Computed values

rev-vdW-DF2 gives Ru(Me-amd)2(CO)2 adsorbed on Ru(0001) precovered with 5.0 CH3 per nm² (1.59 nm² cell, Me-amd: N,N'-dimethylacetamidinate) a total net Bader charge summed over the adsorbate atoms of -1.08 e, a work function change upon adsorption, ΔΦ of -0.42 eV and a highest harmonic wavenumber of the adsorbate of 3047 cm⁻¹.